First-principles data

fully dehydroxylated α-quartz SiO2(0001) surface terminated by siloxane bridges, reaction ZrCp(NMe2)3 → Zr(C5H5)(NMe2)2* + NMe2* (dissociative adsorption), in-plane supercell area of 1.44 nm² / HSE06-D3(BJ)//r²SCAN+rVV10 (remark: one edge is a state of the slab's back) / calculated gap between the highest occupied and lowest unoccupied levels of the unreacted thin slab (surface states included) 7.71 eV / highest occupied orbital energy E_HOMO of the unreacted slab (vacuum level at zero) -9.71 eV / energy of the slab's lowest unoccupied state relative to the vacuum level before reaction -2.00 eV
(0001)-oriented beta-Si3N4 with surface concentrations of 6.0 NH2/nm2 and 6.0 NH/nm2, reaction N-H* + N-Al(NH2)2* → (N)2Al(NH2)* + NH3 (condensation; following N-H* + AlMe3 → N-AlMe2* + CH4 and then N-AlMe2* + NH3 → N-AlMe(NH2)* + CH4 and then N-AlMe(NH2)* + NH3 → N-Al(NH2)2* + CH4; the grafted Al is bonded to one N and two NH2 of the surface), in-plane supercell area of 1.50 nm² / HSE06-D3(BJ)//r²SCAN+rVV10 / calculated gap between the highest occupied and lowest unoccupied levels of the unreacted thin slab (surface states included) 4.17 eV / highest occupied orbital energy E_HOMO of the unreacted slab (vacuum level at zero) -5.02 eV / energy of the slab's lowest unoccupied state relative to the vacuum level before reaction -0.85 eV / calculated thin-slab Eg at the TS including surface states 3.91 eV / calculated thin-slab Eg including surface states after reaction and desorption of any gaseous byproduct 3.94 eV / ε_HOMO of the product slab relative to the vacuum level after removal of any volatile product -4.76 eV
hydroxylated α-Al2O3(0001) (15.3 bridging OH nm⁻²), reaction O-H* + O-Ge(OH)3* → (O)2Ge(OH)2* + H2O (condensation; following O-H* + GeCl4 → O-GeCl3* + HCl and then O-GeCl3* + H2O → O-GeCl2(OH)* + HCl and then O-GeCl2(OH)* + H2O → O-GeCl(OH)2* + HCl and then O-GeCl(OH)2* + H2O → O-Ge(OH)3* + HCl; the grafted Ge is bonded to one O and two OH of the surface), in-plane supercell area of 1.37 nm² / r²SCAN+rVV10 / calculated gap between the highest occupied and lowest unoccupied levels of the unreacted thin slab (surface states included) 5.14 eV / calculated thin-slab Eg including surface states after reaction and desorption of any gaseous byproduct 5.01 eV